Compound & Case & Functional & Length of the new P-Ge bond in the product [Å] & Length of the new Si-Ge bond in the product [Å] \\
\hline
hydrogen-passivated (2×1) reconstruction of the germanium (001) surface, outside the reaction site & reaction P(SiH3)3(g) → P(SiH3)2* + SiH3* (dissociative adsorption) at the two atoms of one dimer (bare Ge and bare Ge), surface cell area 2.56 nm² & r²SCAN+rVV10 & 2.35 & 2.38 \\